HSE06 on r2SCAN geometries predicts that an O atom (bonded to 2 In and 1 Zn; 3.26 Å from the defect) at an O vacancy (charge 0; the missing O was bonded to 3 In; nearest metals In at 1.9 Å, In at 2.1 Å, In at 2.4 Å, Ga at 3.3 Å and Ga at 3.6 Å) in amorphous InGaZnO4 of low density (4.75 g/cm³) (remark: such values missed their lab check; a learned potential made the glass) has a C_Q(¹⁷O) of 5.99 MHz.
HSE06 on r2SCAN geometries predicts that an O atom (bonded to 2 In and 2 Zn; 3.41 Å from the defect) at an O vacancy holding two H (charge +2; as one H on metal and a hydroxyl; the missing O was bonded to 2 In and 2 Zn; nearest metals Zn at 1.9 Å, In at 2.0 Å, In at 2.3 Å, Zn at 3.0 Å and Zn at 3.5 Å) in amorphous indium-zinc oxide (1:2 In:Zn) (remark: such values missed their lab check; a learned potential made the glass; the sign means little, as η is near 1) has a C_Q(¹⁷O) of -1.36 MHz.
r²SCAN predicts that an O atom (bonded to 2 Ga and 1 Zn at 1.83 to 1.98 Å) in amorphous InGaZnO_x (In/Ga/Zn molar ratio 1/3/2) (pristine, quenched model 1) (remark: such values missed their lab check; a learned potential made the glass) has a C_Q(¹⁷O) of 5.51 MHz and an EFG asymmetry parameter η of 0.45.
r2SCAN with semicore states gives an O atom (bonded to 3 In and 1 Zn at 2.05 to 2.24 Å) in amorphous In-Zn oxide (In:Zn = 2:1) (defect-free, quenched sample 1) (remark: such values missed their lab check; a learned potential made the glass) a C_Q(¹⁷O) of 3.12 MHz.
HSE06 on r2SCAN geometries gives an O atom (bonded to 1 In and 3 Zn at 1.97 to 2.13 Å) in amorphous indium-zinc oxide (1:5 In:Zn) (pristine, quenched model 1) (remark: such values missed their lab check; a learned potential made the glass) a C_Q(¹⁷O) of -2.53 MHz.
r2SCAN with semicore states predicts that an O atom (bonded to 4 In at 2.11 to 2.22 Å) in am-In2O3 (pristine, quenched model 1) (remark: such values missed their lab check; a learned potential made the glass) has a C_Q(¹⁷O) of 1.97 MHz.
LAK on r2SCAN geometries gives an O atom (bonded to 2 In, 1 Ga and 1 Zn at 1.89 to 2.43 Å) in amorphous InGaZnO_x (In/Ga/Zn molar ratio 2/1/1) (pristine, quenched model 2) (remark: such values missed their lab check; a learned potential made the glass) a C_Q(¹⁷O) of -1.85 MHz.
LAK on r2SCAN geometries gives an O atom (bonded to 1 In and 2 Ga; 3.72 Å from the defect) at interstitial H (charge +1; as a hydroxyl; nearest metals Ga at 2.4 Å, Ga at 2.7 Å, In at 2.8 Å, Ga at 3.1 Å and Ga at 3.4 Å) in amorphous InGaZnO_x (In/Ga/Zn molar ratio 3/2/1) (remark: such values missed their lab check; a learned potential made the glass) a C_Q(¹⁷O) of 4.98 MHz.
HSE06 on r2SCAN geometries predicts that an O atom (bonded to 1 Ga and 3 Zn; to 4 Zn without the defect; 3.63 Å from the defect) at an O vacancy holding one H (charge +1; as H on metal; the missing O was bonded to 1 Ga and 3 Zn; nearest metals Zn at 1.7 Å, Zn at 1.8 Å, Zn at 2.6 Å, Ga at 3.2 Å and Ga at 3.2 Å) in amorphous gallium-zinc oxide (1:1 Ga:Zn) (remark: such values missed their lab check; a learned potential made the glass; includes a lasting rearrangement of the glass) has a C_Q(¹⁷O) of 1.18 MHz.
LAK on r2SCAN geometries gives an O atom (bonded to 1 Ga and 3 Zn; 2.83 Å from the defect) at interstitial H (charge -1; as H on metal; nearest metals Ga at 1.6 Å, Ga at 2.3 Å, Zn at 2.6 Å, Zn at 3.1 Å and Zn at 3.3 Å) in amorphous InGaZnO_x (In/Ga/Zn molar ratio 1/3/6) (remark: such values missed their lab check; a learned potential made the glass; usually not the lowest form at this charge; the sign means little, as η is near 1) a C_Q(¹⁷O) of -1.78 MHz.
LAK on r2SCAN geometries predicts that an O atom (neighbours In at 2.08 Å (which has 5 O), In at 2.08 Å (6 O), In at 2.11 Å (5 O); 2.6 Å from the defect) at interstitial H (charge -1; as H on metal; nearest metals In at 1.9 Å, In at 2.0 Å, Ga at 2.6 Å, Ga at 3.1 Å and In at 3.1 Å) in amorphous InGaZnO_x (In/Ga/Zn molar ratio 2/2/1) (remark: such values missed their lab check; a learned potential made the glass; usually not the lowest form at this charge) has a C_Q(¹⁷O) of 4.05 MHz and an EFG asymmetry parameter η of 0.61.
LAK on r2SCAN geometries gives an O atom (bonded to 3 In; 3.76 Å from the defect) at interstitial H (charge +1; as a hydroxyl; nearest metals In at 2.6 Å, In at 2.7 Å, Zn at 2.9 Å, In at 2.9 Å and In at 3.1 Å) in amorphous InGaZnO_x (In/Ga/Zn molar ratio 3/1/1) (remark: such values missed their lab check; a learned potential made the glass) a C_Q(¹⁷O) of 4.47 MHz.
HSE06 on r2SCAN geometries predicts that an O atom (bonded to 1 In and 2 Ga; to 2 In and 2 Ga without the defect; 3.41 Å from the defect) at interstitial H (charge -1; as a hydroxyl; nearest metals In at 2.6 Å, In at 2.7 Å, Ga at 2.8 Å, In at 2.8 Å and In at 3.0 Å) in amorphous indium-gallium oxide (1:1 In:Ga) (remark: such values missed their lab check; a learned potential made the glass; the structure isn't a minimum in HSE06; metals trap two of the electrons, and in HSE06 such forms are almost never as stable as charge +1; includes a lasting rearrangement of the glass) has a C_Q(¹⁷O) of 4.04 MHz.
r²SCAN gives an O atom (bonded to 4 In; to 3 In without the defect; 3.76 Å from the defect) at an O vacancy holding one H (charge +1; as H on metal; the missing O was bonded to 4 In; nearest metals In at 2.2 Å, In at 2.2 Å, In at 2.3 Å, In at 2.3 Å and In at 3.4 Å) in amorphous InGaZnO_x (In/Ga/Zn molar ratio 10/1/1) (remark: such values missed their lab check; a learned potential made the glass) a C_Q(¹⁷O) of 3.48 MHz and an EFG asymmetry parameter η of 0.15.
r2SCAN with semicore states predicts that an O atom (bonded to 2 In and 2 Zn at 1.93 to 2.20 Å) in amorphous InGaZnO_x (In/Ga/Zn molar ratio 4/1/1) (pristine, quenched model 4) (remark: such values missed their lab check; a learned potential made the glass) has a C_Q(¹⁷O) of 2.17 MHz.
r2SCAN with semicore states predicts that an O atom (bonded to 2 In and 1 Ga at 1.86 to 2.11 Å) in amorphous indium-gallium oxide (1:2 In:Ga) (pristine, quenched model 1) (remark: such values missed their lab check; a learned potential made the glass) has a C_Q(¹⁷O) of 4.83 MHz.
r²SCAN predicts that an O atom (neighbours Ga at 1.92 Å (which has 4 O), In at 2.15 Å (5 O), In at 2.22 Å (6 O), In at 2.23 Å (6 O); 2.71 Å from the defect) at an O vacancy holding one H (charge +1; as H on metal; the missing O was bonded to 2 In and 2 Ga; nearest metals Ga at 2.0 Å, In at 2.1 Å, Ga at 2.3 Å, In at 2.7 Å and Ga at 3.3 Å) in amorphous indium-gallium oxide (3:1 In:Ga) (remark: such values missed their lab check; a learned potential made the glass) has a C_Q(¹⁷O) of 2.33 MHz and an EFG asymmetry parameter η of 0.70.
r²SCAN gives an O atom (bonded to 2 In and 1 Ga at 1.85 to 2.34 Å) in amorphous InGaZnO_x (In/Ga/Zn molar ratio 2/1/3) (pristine, quenched model 1) (remark: such values missed their lab check; a learned potential made the glass) a C_Q(¹⁷O) of -5.09 MHz and an EFG asymmetry parameter η of 0.75.
HSE06 on r2SCAN geometries gives an O atom (bonded to 2 In and 1 Zn; to 1 In, 1 Ga and 1 Zn without the defect; 2.08 Å from the defect) at interstitial H (charge -1; as a hydroxyl; nearest metals Ga at 2.3 Å, In at 2.7 Å, In at 2.7 Å, Zn at 3.1 Å and In at 3.2 Å) in amorphous InGaZnO_x (In/Ga/Zn molar ratio 3/1/2) (remark: such values missed their lab check; a learned potential made the glass; metals trap two of the electrons, and in HSE06 such forms are almost never as stable as charge +1; includes a lasting rearrangement of the glass) a C_Q(¹⁷O) of 4.65 MHz.
HSE06 on r2SCAN geometries gives an O atom (neighbours Ga at 1.87 Å (which has 4 O), Ga at 1.88 Å (4 O), Zn at 2.16 Å (5 O); 1.51 Å from the defect) at an O vacancy (charge +2; the missing O was bonded to 2 In, 1 Ga and 1 Zn; nearest metals Zn at 1.9 Å, Ga at 2.0 Å, In at 2.4 Å, In at 2.6 Å and Ga at 3.3 Å) in amorphous InGaZnO_x (In/Ga/Zn molar ratio 2/1/2) (remark: such values missed their lab check; a learned potential made the glass) a C_Q(¹⁷O) of 5.70 MHz and an EFG asymmetry parameter η of 0.59.
r²SCAN predicts that an O atom (of a hydroxyl; neighbours Ga at 1.95 Å (which has 3 O), In at 2.14 Å (6 O); H at 1.008 Å; 1.01 Å from the defect) at interstitial H (charge -1; as a hydroxyl; nearest metals Ga at 2.4 Å, In at 2.5 Å, Ga at 2.8 Å, Ga at 2.9 Å and In at 3.0 Å) in amorphous InGaZnO_x (In/Ga/Zn molar ratio 1/2/1) (remark: such values missed their lab check; a learned potential made the glass; it may ionize in a larger cell; metals trap two of the electrons, and in HSE06 such forms are almost never as stable as charge +1; includes a lasting rearrangement of the glass) has a C_Q(¹⁷O) of 3.66 MHz and an EFG asymmetry parameter η of 0.60.
LAK on r2SCAN geometries predicts that an O atom (bonded to 1 Ga and 2 Zn; 3.94 Å from the defect) at an O vacancy holding one H (charge +1; as H on metal; the missing O was bonded to 1 In, 1 Ga and 1 Zn; nearest metals Ga at 1.6 Å, In at 2.1 Å, Zn at 2.4 Å, Zn at 3.2 Å and Zn at 3.3 Å) in amorphous In-Ga-Zn oxide (In:Ga:Zn = 1:1:2) (remark: such values missed their lab check; a learned potential made the glass) has a C_Q(¹⁷O) of 3.94 MHz.
r²SCAN predicts that an O atom (bonded to 2 In and 2 Zn at 2.00 to 2.15 Å) in amorphous indium-zinc oxide (1:1 In:Zn) (pristine, quenched model 4) (remark: such values missed their lab check; a learned potential made the glass) has a C_Q(¹⁷O) of 2.28 MHz and an EFG asymmetry parameter η of 0.75.
HSE06 on r2SCAN geometries predicts that an O atom (bonded to 3 Ga; 3.45 Å from the defect) at interstitial H (charge -1; as a hydroxyl; nearest metals Ga at 2.4 Å, Zn at 2.4 Å, Ga at 2.7 Å, Ga at 2.9 Å and Ga at 2.9 Å) in amorphous gallium-zinc oxide (2:1 Ga:Zn) (remark: such values missed their lab check; a learned potential made the glass; metals trap two of the electrons, and in HSE06 such forms are almost never as stable as charge +1; includes a lasting rearrangement of the glass) has a C_Q(¹⁷O) of 5.67 MHz.
HSE06 on r2SCAN geometries gives an O atom (bonded to 1 In, 1 Ga and 1 Zn; to 2 In, 1 Ga and 1 Zn without the defect; 3.39 Å from the defect) at an O vacancy (charge +2; the missing O was bonded to 1 Ga and 2 Zn; nearest metals Zn at 2.4 Å, Ga at 2.5 Å, Zn at 2.7 Å, Zn at 3.0 Å and Zn at 3.4 Å) in amorphous InGaZnO_x (In/Ga/Zn molar ratio 5/1/3) (remark: such values missed their lab check; a learned potential made the glass; includes a lasting rearrangement of the glass) a C_Q(¹⁷O) of 4.67 MHz.
r²SCAN gives an O atom (bonded to 3 Ga; 2.92 Å from the defect) at interstitial H (charge -1; as H on metal; nearest metals Ga at 1.5 Å, Ga at 2.3 Å, Ga at 3.0 Å, Ga at 3.4 Å and Ga at 3.5 Å) in am-Ga2O3 (remark: such values missed their lab check; a learned potential made the glass; usually not the lowest form at this charge; includes a lasting rearrangement of the glass) a C_Q(¹⁷O) of 4.04 MHz and an EFG asymmetry parameter η of 0.41.
LAK on r2SCAN geometries gives an O atom (bonded to 2 In and 1 Zn; 3.57 Å from the defect) at an O vacancy holding one H (charge +1; as H on metal; the missing O was bonded to 2 In and 1 Ga; nearest metals Ga at 1.7 Å, In at 2.1 Å, In at 3.3 Å, In at 3.5 Å and Ga at 3.6 Å) in amorphous In-Ga-Zn oxide (In:Ga:Zn = 2:3:1) (remark: such values missed their lab check; a learned potential made the glass) a C_Q(¹⁷O) of 3.61 MHz.
HSE06 on r2SCAN geometries predicts that an O atom (neighbours Zn at 1.96 Å (which has 4 O), Ga at 1.99 Å (3 O), Zn at 2.00 Å (4 O), Zn at 2.09 Å (4 O); 3.05 Å from the defect) at an O vacancy (charge 0; the missing O was bonded to 1 In, 1 Ga and 1 Zn; nearest metals Ga at 1.5 Å, Zn at 1.7 Å, In at 2.4 Å, Zn at 3.2 Å and In at 3.7 Å) in amorphous InGaZnO_x (In/Ga/Zn molar ratio 5/1/6) (remark: such values missed their lab check; a learned potential made the glass) has a C_Q(¹⁷O) of -2.18 MHz and an EFG asymmetry parameter η of 0.64.
HSE06 on r2SCAN geometries predicts that an O atom (bonded to 1 Ga and 2 Zn at 1.85 to 1.94 Å) in amorphous gallium-zinc oxide (1:2 Ga:Zn) (pristine, quenched model 1) (remark: such values missed their lab check; a learned potential made the glass) has a C_Q(¹⁷O) of 5.12 MHz.
LAK on r2SCAN geometries predicts that an O atom (bonded to 4 Zn; 2.62 Å from the defect) at interstitial H (charge -1; as H on metal; nearest metals Zn at 1.7 Å, Zn at 1.7 Å, In at 2.6 Å, Zn at 2.8 Å and Zn at 3.0 Å) in amorphous indium-zinc oxide (1:3 In:Zn) (remark: such values missed their lab check; a learned potential made the glass; usually not the lowest form at this charge; includes a lasting rearrangement of the glass) has a C_Q(¹⁷O) of 2.92 MHz.
r²SCAN gives an O atom (bonded to 4 In; 2.96 Å from the defect) at interstitial H (charge -1; as H on metal; nearest metals In at 1.8 Å, In at 2.6 Å, In at 2.7 Å, In at 3.0 Å and In at 3.1 Å) in amorphous indium-zinc oxide (5:1 In:Zn) (remark: such values missed their lab check; a learned potential made the glass; usually not the lowest form at this charge) a C_Q(¹⁷O) of -1.84 MHz and an EFG asymmetry parameter η of 0.16.